First-principles data

compound	space group	theory	remark	magnetization M [μB/atom]
orthorhombic TiSBr	Pmmn, No. 59	r²SCAN+rVV10	-	0.00
rhombohedral OsSc8Gd7O16	R3m, No. 160	r2SCAN	the magnetic order is undecided	0.00
Li5BaAg2	Immm	r²SCAN+rVV10	-	0.00
tetragonal Sr3Si2	P4_32_12, No. 96	r2SCAN	-	0.00
trigonal Na2GeTeO6	P-31c, No. 163	r2SCAN	-	0.00
trigonal V4Ti2O9	P-3c1, No. 165	r2SCAN	-	0.00
tetragonal BiNi2Y5	I4/mcm, No. 140	r2SCAN	-	0.00
rhombohedral TiRh15Co8S32	R3m, No. 160	r2SCAN	-	0.01
monoclinic VNaO2F2	P2_1, No. 4	r²SCAN+rVV10	-	0.00
orthorhombic Ga3Cu12Ge	Pmm2, No. 25	r2SCAN	-	0.00
beta′-molybdic anhydride	-	r²SCAN+U+rVV10	-	0.00
monoclinic Be16Si16As31N	C2, No. 5	r²SCANh	-	0.00